Crystal & System & Theory & Remark & I_IR per cell (E ⊥ surface) [km/mol] \\
\hline
α-cristobalite SiO2(101) surface with 2.4 trimethylsiloxy and 2.4 OH groups per nm² & band of the antisymmetric deformation of CH3 bonded to Si (4 modes per cell) at the reacting site before the step O-H* + SiMe3(NMe2) → O-SiMe3* + HNMe2, 1.6 nm² cell & PBEsol & not checked against measurements; one of several forms of this termination & 3.8 \\
β-Si3N4(0001) surface terminated with 6.0 NH2 and 6.0 NH per nm² & band of the C-C stretch of CH bonded to two C and Ru (mixed with the bend of CH bonded to two C and Ru; the higher in wavenumber of 2 such; one mode per cell) at the reacting site after the step Ru(chd)(CO)3 → Ru(chd)(CO)2* + CO (chd = 1,3-cyclohexadiene), 1.5 nm² cell & PBEsol & not checked against measurements; the product may have lower forms & 3.3 \\